Simulation summary

## monoclinic aluminum niobate
G₀W₀@r2SCAN (with r2SCAN's spin-orbit coupling added) results
calculated min. direct gap (G0W0, incl. SOC): 6.15 eV
calculated difference between the direct and fundamental band gaps (G0W0+SOC): 0.21 eV

## orthorhombic strontium metatantalate in #62
G₀W₀@r2SCAN (with r2SCAN's spin-orbit coupling added) results
calculated min. direct gap (G0W0, incl. SOC): 5.25 eV
calculated difference between the direct and fundamental band gaps (G0W0+SOC): 0.00 eV

## Mg2HgCdS4 in I-42m
G₀W₀@r2SCAN (with r2SCAN's spin-orbit coupling added) results
calculated min. direct gap (G0W0, incl. SOC): 3.06 eV
calculated difference between the direct and fundamental band gaps (G0W0+SOC): 0.00 eV

## orthorhombic BaIn4Te7 in #31
G₀W₀@r2SCAN (with r2SCAN's spin-orbit coupling added) results
calculated min. direct gap (G0W0, incl. SOC): 1.74 eV
calculated difference between the direct and fundamental band gaps (G0W0+SOC): 0.00 eV

## ferroelectric lithium tantalate
G₀W₀@r2SCAN (with r2SCAN's spin-orbit coupling added) results
calculated min. direct gap (G0W0, incl. SOC): 5.80 eV
calculated difference between the direct and fundamental band gaps (G0W0+SOC): 0.03 eV

## tetragonal NaZnAs in #129
G₀W₀@r2SCAN (with r2SCAN's spin-orbit coupling added) results
calculated min. direct gap (G0W0, incl. SOC): 1.29 eV
calculated difference between the direct and fundamental band gaps (G0W0+SOC): 0.00 eV

## r-boron monosulfide
G₀W₀@r2SCAN results
calculated min. direct gap (G0W0, incl. SOC): 4.78 eV
calculated difference between the direct and fundamental band gaps (G0W0+SOC): 1.34 eV

## monoclinic Cd3TeSe2 in #9
G₀W₀@r2SCAN (with r2SCAN's spin-orbit coupling added) results
calculated min. direct gap (G0W0, incl. SOC): 1.48 eV
calculated difference between the direct and fundamental band gaps (G0W0+SOC): 0.00 eV

## orthorhombic lithium aluminum selenide in #33
G₀W₀@r2SCAN (with r2SCAN's spin-orbit coupling added) results
calculated min. direct gap (G0W0, incl. SOC): 4.91 eV
calculated difference between the direct and fundamental band gaps (G0W0+SOC): 0.00 eV

## rhombohedral ZnAlAsSe in #160
G₀W₀@r2SCAN (with r2SCAN's spin-orbit coupling added) results
calculated min. direct gap (G0W0, incl. SOC): 2.66 eV
calculated difference between the direct and fundamental band gaps (G0W0+SOC): 0.00 eV

## m-hafnium oxide
G₀W₀@r2SCAN (with r2SCAN's spin-orbit coupling added) results
calculated min. direct gap (G0W0, incl. SOC): 6.28 eV
calculated difference between the direct and fundamental band gaps (G0W0+SOC): 0.07 eV

## triclinic Ge7Si9 in #1
G₀W₀@r2SCAN (with r2SCAN's spin-orbit coupling added) results
calculated min. direct gap (G0W0, incl. SOC): 1.33 eV
calculated difference between the direct and fundamental band gaps (G0W0+SOC): 0.17 eV

## Mg2VN3 in Cmc21
G₀W₀@r2SCAN results
calculated min. direct gap (G0W0, incl. SOC): 3.71 eV
calculated difference between the direct and fundamental band gaps (G0W0+SOC): 0.36 eV

## calcite lutetium borate
G₀W₀@r2SCAN (with r2SCAN's spin-orbit coupling added) results
calculated min. direct gap (G0W0, incl. SOC): 8.20 eV
calculated difference between the direct and fundamental band gaps (G0W0+SOC): 0.35 eV

## In2AsP in P-4m2
G₀W₀@r2SCAN (with r2SCAN's spin-orbit coupling added) results
calculated min. direct gap (G0W0, incl. SOC): 0.74 eV
calculated difference between the direct and fundamental band gaps (G0W0+SOC): 0.00 eV

## orthorhombic Ba2ZnAs2 in #72
G₀W₀@r2SCAN (with r2SCAN's spin-orbit coupling added) results
calculated min. direct gap (G0W0, incl. SOC): 1.44 eV
calculated difference between the direct and fundamental band gaps (G0W0+SOC): 0.12 eV

## SrLa2Se4 in I-42d
G₀W₀@r2SCAN (with r2SCAN's spin-orbit coupling added) results
calculated min. direct gap (G0W0, incl. SOC): 3.10 eV
calculated difference between the direct and fundamental band gaps (G0W0+SOC): 0.00 eV

## monoclinic AgV3O8 in #11
G₀W₀@r2SCAN (with r2SCAN's spin-orbit coupling added) results
calculated min. direct gap (G0W0, incl. SOC): 1.91 eV
calculated difference between the direct and fundamental band gaps (G0W0+SOC): 0.08 eV

## Nb2Sb4O11 in P-1
G₀W₀@r2SCAN (with r2SCAN's spin-orbit coupling added) results
calculated min. direct gap (G0W0, incl. SOC): 4.07 eV
calculated difference between the direct and fundamental band gaps (G0W0+SOC): 0.00 eV

## orthorhombic KSrP in #62
G₀W₀@r2SCAN (with r2SCAN's spin-orbit coupling added) results
calculated min. direct gap (G0W0, incl. SOC): 2.60 eV
calculated difference between the direct and fundamental band gaps (G0W0+SOC): 0.00 eV

## rhombohedral Zn2TeSe in #160
G₀W₀@r2SCAN (with r2SCAN's spin-orbit coupling added) results
calculated min. direct gap (G0W0, incl. SOC): 1.63 eV
calculated difference between the direct and fundamental band gaps (G0W0+SOC): 0.00 eV

## tetragonal CaGeN2 in #122
G₀W₀@r2SCAN (with r2SCAN's spin-orbit coupling added) results
calculated min. direct gap (G0W0, incl. SOC): 4.26 eV
calculated difference between the direct and fundamental band gaps (G0W0+SOC): 0.00 eV

## tetragonal MgZn4Te5 in #82
G₀W₀@r2SCAN (with r2SCAN's spin-orbit coupling added) results
calculated min. direct gap (G0W0, incl. SOC): 2.48 eV
calculated difference between the direct and fundamental band gaps (G0W0+SOC): 0.00 eV

## monoclinic KNbAs2O8 in #14
G₀W₀@r2SCAN (with r2SCAN's spin-orbit coupling added) results
calculated min. direct gap (G0W0, incl. SOC): 6.49 eV
calculated difference between the direct and fundamental band gaps (G0W0+SOC): 0.00 eV